the reaction CHCHC* → CHCC* + H* on Al-terminated Al3Ta(110) by r2SCAN+rVV10//rev-vdW-DF2 (remark: the same calculation in rev-vdW-DF2 missed its lab check) -> activation barrier from the adsorbed reactant 1.68 eV
tellurantimony (diantimony tritelluride), Ta in an interstitial position by DD-RSH-CAM (remark: an unsure finite-size correction; a lower state may be missing; spin-orbit coupling matters here, and is left out; a less sure level; less sure for a partly filled d or f shell; a charge may not be stable; this method missed its lab check) -> transition level above valence band (+3/+2) 0.09 eV, transition level below conduction band (+3/+2) 0.19 eV
elemental silicon (Si), substitutional C dopant complexed with a substitutional S dopant, charge +1, spin 1/2, about C3v symmetry, nucleus: S with 3 Si at 2.30 to 2.31 Å, part of the defect, 3.21 Å from the atom with the most spin by DD-PBE0 on HSE06 geometries (remark: sensitive to the k-mesh; the isotropic part lacks core polarization) -> isotropic ³³S hyperfine coupling a 27.3 MHz, axial ³³S hyperfine coupling b (A∥ = a + 2b) 0.80 MHz
amorphous phase of In-Ga-Zn-O with 5:1:6 cation stoichiometry, O atom (neighbours In at 2.06 Å (which has 6 O), In at 2.07 Å (5 O), Zn at 2.25 Å (5 O), In at 2.27 Å (6 O)), pristine, quenched model 1, 1 eV broadening, energies calibrated against the measured ZnO peak by r2SCAN with half a core hole (remark: such values missed their lab check; a learned potential made the glass) -> onset of the O K-edge absorption (where the cross-section reaches 0.25 Mb) 531.56 eV, centroid of the O K-edge absorption (over 528 to 548 eV) 538.45 eV, peak energy of the O K-edge absorption (1st of 2 peaks) 534.0 eV, peak energy of the O K-edge absorption (2nd of 2 peaks) 539.7 eV
HF₂⁻ attack on a Ti(OH)₂F-OTi(OH)₃ cluster representing TiO₂ with Ti–O bond rupture in aqueous medium, 3 additional explicit water molecules, 1 M etchant, pathway in which the metal first binds the incoming group by ωB97M-V/SMD//B3LYP-D4 (remark: this method missed its lab check; the metal has fewer neighbors than in many solids, so may react far more easily than its film; the metal may hold too few waters; ωB97M-V's barriers on metals are below measured ones; forms with a further bridge, which can be much lower, were left out) -> Gibbs energy barrier at 25 °C (largest rise from the reactants or any minimum reached first) 62.3 kJ/mol, log10 of the Eyring rate per bond in s⁻¹ (25 °C, 1 mol/L of etchant) 1.9
low quartz (silicon(IV) oxide), Cu in an interstitial position by G0W0@r2SCAN + r2SCAN relaxation energies (remark: a lower state may be missing; less sure for a partly filled d or f shell; an unsure finite-size correction; the host's gap may be too narrow; not converged with the cell's size; not checked against measurements) -> transition level above valence band (+2/+1) 2.69 eV
CH₃N(C)CH(ads) → CH₃NC(ads) + CH(ads) on Co(0001) by optB88-vdW//rev-vdW-DF2 (remark: the same calculation in rev-vdW-DF2 missed its lab check) -> activation barrier from the adsorbed reactant 0.41 eV
H-terminated 4H-SiC(0001̄) with bilayer steps, reaction CH4(g) + H* → CH3* + H2(g) (exchange with a surface group; the two bonds swap partners) at a surface Si atom at a step's edge, slab model with a 2.62 nm² lateral cell by RPBE//r2SCAN+rVV10 (remark: not checked against measurements) -> adsorption energy before reaction (negative if bound) 0.09 eV, reaction energy (from the separated reactants to the separated products) 0.69 eV, reaction energy (from the separated reactants to the adsorbed products, before desorption) 0.70 eV, desorption energy of the gaseous product -0.02 eV